B-ditantalum pentoxide (space group C2/c, #15), interstitial iron atom, μ_i = μ_i(pure element) for every species
functional: HSE06
remark: a lower state may be missing; a hybrid suits this metal reservoir poorly; not checked against measurements
formation energy with Fermi level in mid gap: -2.09 eV
most stable charge with Fermi level in mid gap: 3 e
formation energy with Fermi level at valence band top (charge +3): -9.23 eV
formation energy with Fermi level at valence band top (charge +2): -6.64 eV
formation energy with Fermi level at valence band top (charge +1): -2.43 eV
formation energy with Fermi level at valence band top (charge 0): 2.06 eV

TaCl5(CO)⁻(g) → TaCl5⁻(g) + CO(g)
functional: ωB97M-V//ωB97X-D3(BJ)
remark: not checked against measurements; far from the other functionals
dissociation energy at 0 K: 0.54 eV

germanium, platinum substitutional, overall spin moment 1 μB when the defect charge is -1, 0 μB when it is -2
functional: DD-r2SCAN
remark: the spin is unsure
mass-weighted displacement ΔQ between the charge states (-1/-2): 3.29 amu^½ Å
largest displacement of an atom between the charge states (-1/-2): 0.14 Å

amorphous In-Ga-Zn oxide (In:Ga:Zn = 1:3:2), Ga atom (bonded to 4 O; 2.84 Å from the defect) at interstitial H (charge -1; as H on metal; nearest metals Zn at 1.7 Å, Zn at 1.7 Å, Ga at 2.8 Å, Ga at 3.0 Å and Ga at 3.4 Å)
functional: r2SCAN
remark: such values missed their lab check; a learned potential made the glass; usually not the lowest form at this charge
quadrupole coupling C_Q of ⁷¹Ga: -17.0 MHz
field-gradient asymmetry η: 0.18